monoclinic Sc₃TeSe (space group P2₁/m) by r2SCAN -> magnetic moment 0.00 μB per atom
Au3TaTe4 (space group P-43m) by r2SCAN+rVV10 -> volume 30.0 Å^3/atom
SmTm9Bi2Pt2Sn7Ge2SiO42 (space group C2/m) by r2SCAN, Reuss's bound at 300 K -> Reuss bulk modulus KR at room temperature (r2SCAN) 190.7 GPa
monoclinic Ac₂O₃ (space group C2/m) by r2SCAN, harmonic -> minimum optical phonon frequency at q = 0 (r2SCAN, imaginary given as negative) 13 1/cm, highest Γ-point phonon frequency without LO-TO splitting (r2SCAN) 522 1/cm, lowest phonon frequency at cell-doubling wave vectors from r2SCAN (negative values denote imaginary modes) 11 1/cm, most negative vibrational frequency with the r2SCAN meta-GGA (0 if all frequencies are real) 0 1/cm, r²SCAN maximum phonon frequency ω_max 537 1/cm, ⟨ωph⟩ (r2SCAN) 232 1/cm
tetragonal Sc₂Si₂O₇ (space group P4₃2₁2) by r2SCAN+rVV10 -> crystallographic density Dx 3.67 g/cm³, energy above the lowest-energy combination of other phases 18 meV atom⁻¹, energy of cohesion 6.93 eV/atom; vs experiment: Sc2Si2O7 (C2/m): density = 3.39 g/cm³
hexagonal Ni₃MgB₂ (space group P6₂22) by PBEsol -> electrical resistivity at 300 K 37.1 micro-ohm cm
Zn5BeSe4Br4 (space group P-42m) by G0W0 with spin-orbit coupling -> computed Eg 4.07 eV
orthorhombic Zn₃CaO₄ (space group Pmn2₁) by r2SCAN, an upper bound -> energy gain from the polar distortion 31.2 meV atom⁻¹, polarization switching barrier 31.2 meV atom⁻¹
ZrRuSi (space group P-62m) by r2SCAN -> shear modulus 108 GPa, E-modulus 276 GPa
rhombohedral PtCo₆TiHf₆CaSb₇As (space group R3m) by r2SCAN -> crystallographic density Dx 9.90 g/cm³, energy above the lowest-energy combination of other phases 2 meV atom⁻¹, energy of cohesion 5.12 eV/atom
monoclinic MnFe₃P₄O₁₆ (space group Pc) by r2SCAN+U -> shear modulus 51 GPa, E-modulus 119 GPa
triclinic Mo₈O₁₅N (space group P1), wavelength: 555, thickness: 200 by r2SCAN, from the optical spectrum -> plasma frequency of the conduction electrons 1.99 eV
monoclinic Ti₄N₃ (space group P2/c) by linear response in r2SCAN -> total EPC strength 0.39
trigonal SnScSe₃(0001) surface (space group P-31m) by r2SCAN+rVV10 -> surface energy σ 0.13 J/m^2
tetragonal TaCu₃Te₄ (space group I-4c2) by HSE06 -> computed Eg 1.23 eV
Cs2LaReN4 (space group Pmn21) by r2SCAN -> E_form -0.81 eV/atom